Computed values

Calculations on a Ga vacancy complexed with H at an interstitial site in cubic GaSb (charge -2, atom: Sb with 1 H at 1.70 Å and 3 Ga at 2.65 to 2.66 Å, 1.7 Å from the defect) with PBEsol ΔSCF on r2SCAN geometries (remark: such values missed their lab check, which had only other elements; one k-point can split like atoms by about 0.3 eV) yield a core-level Sb 3d binding-energy shift (relative to the perfect crystal) of -0.06 eV.